Calculated properties

We ran a mean-field microkinetic model on optB88-vdW//rev-vdW-DF2 (worse than guessing on published processes) on thermal ALD cycle Ru(CO)5/purge/HI/purge/H2/purge for Ru growth on Ru(0001) (doses: 10 Pa for 2 s then 100 Pa for 10 s then 100 Pa for 10 s, with 5 s purges) (remark: this model missed its lab check; the model has no sink for the precursor's carbon, so any that stays limits growth; unlimited, CVD-like growth from an endless supply of gas) and found that its net Ru deposition per ALD cycle at 100 °C is 5.5 atoms/nm².